Simulation summary

At the TM level, Al₆Te₂Se₃S (P3m1, No. 156) (+1% biaxial strain in the (0001) plane) shows a me* of 0.47 m0.
At the optB88-vdW level, Rb3KIn4Sb4H4 (R3m) shows a me* of 0.06 m0.